DFT (r2SCAN) gives Rb$_{4}$ThO$_{4}$ [C2/m, #12] an ω$_{max}$ of 514 cm⁻¹, an average phonon frequency of 185 cm⁻¹, a Debye temperature Θ$_{D}$ based on the mean phonon frequency ⟨ω⟩ of 355 K, a largest phonon band gap of 21 cm⁻¹, an E$_{ZPE}$ of 34.4 meV per atom and a constant-volume specific heat capacity at 298 K of 0.323 J g⁻¹ K⁻¹. DFT (r2SCAN) predicts that orthorhombic calcium fluoride has an ω$_{max}$ of 511 cm⁻¹, a maximum longitudinal phonon frequency at the Gamma point of 511 cm⁻¹, an average phonon frequency of 256 cm⁻¹, a Debye temperature Θ$_{D}$ based on the mean phonon frequency ⟨ω⟩ of 490 K, a largest phonon band gap of 0 cm⁻¹ and an E$_{ZPE}$ of 47.5 meV per atom. Experimentally, CaF2 (Fm-3m) has a zone-centre LO phonon of 460 cm⁻¹. Experimentally, CaF2 (fluorite, Fm-3m) has a Debye temperature of 474 K (calorimetric). DFT (r2SCAN) predicts that diamond (carbon) has an ω$_{max}$ of 1345 cm⁻¹, an average phonon frequency of 987 cm⁻¹, a Debye temperature Θ$_{D}$ based on the mean phonon frequency ⟨ω⟩ of 1893 K, a largest phonon band gap of 0 cm⁻¹, an E$_{ZPE}$ of 183.5 meV per atom and a constant-volume specific heat capacity at 298 K of 0.502 J g⁻¹ K⁻¹. Experimentally, C (Fd-3m) has a Debye temperature of 1860 K (diamond, approximate). r²SCAN+rVV10 gives Re$_{2}$O$_{4}$Cl$_{5}$ [P1, #1] an ω$_{max}$ of 1070 cm⁻¹, a maximum longitudinal phonon frequency at the Gamma point of 1070 cm⁻¹, an average phonon frequency of 290 cm⁻¹, a Debye temperature Θ$_{D}$ based on the mean phonon frequency ⟨ω⟩ of 556 K, a largest phonon band gap of 467 cm⁻¹ and an E$_{ZPE}$ of 53.9 meV per atom. DFT (r2SCAN) predicts that Fe2Co3Ge [P-3m1] has an ω$_{max}$ of 310 cm⁻¹, an average phonon frequency of 218 cm⁻¹, a Debye temperature Θ$_{D}$ based on the mean phonon frequency ⟨ω⟩ of 419 K, a largest phonon band gap of 0 cm⁻¹, an E$_{ZPE}$ of 40.6 meV per atom and a constant-volume specific heat capacity at 298 K of 0.376 J g⁻¹ K⁻¹. r²SCAN+rVV10 predicts that Ba$_{2}$SrB$_{2}$S$_{6}$ [C2/m, #12] has an ω$_{max}$ of 888 cm⁻¹, a maximum longitudinal phonon frequency at the Gamma point of 888 cm⁻¹, an average phonon frequency of 262 cm⁻¹, a Debye temperature Θ$_{D}$ based on the mean phonon frequency ⟨ω⟩ of 503 K, a largest phonon band gap of 338 cm⁻¹ and an E$_{ZPE}$ of 48.7 meV per atom. DFT (r2SCAN) gives Ba$_{2}$Cd(BO$_{3}$)$_{2}$ [C2/m, #12] an ω$_{max}$ of 1334 cm⁻¹, a maximum longitudinal phonon frequency at the Gamma point of 1333 cm⁻¹, an average phonon frequency of 429 cm⁻¹, a Debye temperature Θ$_{D}$ based on the mean phonon frequency ⟨ω⟩ of 824 K, a largest phonon band gap of 226 cm⁻¹ and an E$_{ZPE}$ of 79.9 meV per atom. DFT (r2SCAN) predicts that Ba2Cu3VS6 [C2/c] has an ω$_{max}$ of 499 cm⁻¹, a maximum longitudinal phonon frequency at the Gamma point of 499 cm⁻¹, an average phonon frequency of 183 cm⁻¹, a Debye temperature Θ$_{D}$ based on the mean phonon frequency ⟨ω⟩ of 351 K, a largest phonon band gap of 66 cm⁻¹ and an E$_{ZPE}$ of 34.1 meV per atom. DFT (r2SCAN) gives β-silicon nitride an ω$_{max}$ of 1144 cm⁻¹, a maximum longitudinal phonon frequency at the Gamma point of 1144 cm⁻¹, an average phonon frequency of 625 cm⁻¹, a Debye temperature Θ$_{D}$ based on the mean phonon frequency ⟨ω⟩ of 1199 K, a largest phonon band gap of 120 cm⁻¹ and an E$_{ZPE}$ of 116.3 meV per atom. Experiment gives Si3N4 (amorphous) a Debye temperature of 985 K. r²SCAN+U gives Mn$_{2}$CrSbO$_{6}$ [P2$_{1}$/c, #14] an ω$_{max}$ of 737 cm⁻¹, a maximum longitudinal phonon frequency at the Gamma point of 733 cm⁻¹, an average phonon frequency of 356 cm⁻¹, a Debye temperature Θ$_{D}$ based on the mean phonon frequency ⟨ω⟩ of 683 K, a largest phonon band gap of 10 cm⁻¹ and an E$_{ZPE}$ of 66.2 meV per atom. r²SCAN+U predicts that Mn$_{3}$(AsO$_{4}$)$_{2}$ (manganese(II) arsenate) [P2$_{1}$/c, #14] has an ω$_{max}$ of 884 cm⁻¹, an average phonon frequency of 369 cm⁻¹, a Debye temperature Θ$_{D}$ based on the mean phonon frequency ⟨ω⟩ of 708 K, a largest phonon band gap of 253 cm⁻¹, an E$_{ZPE}$ of 68.7 meV per atom and a constant-volume specific heat capacity at 298 K of 0.551 J g⁻¹ K⁻¹. r²SCAN+rVV10 predicts that BiSiTe$_{3}$ [R$\bar{3}$, #148] has an ω$_{max}$ of 496 cm⁻¹, an average phonon frequency of 136 cm⁻¹, a Debye temperature Θ$_{D}$ based on the mean phonon frequency ⟨ω⟩ of 261 K, a largest phonon band gap of 139 cm⁻¹, an E$_{ZPE}$ of 25.3 meV per atom and a constant-volume specific heat capacity at 298 K of 0.190 J g⁻¹ K⁻¹.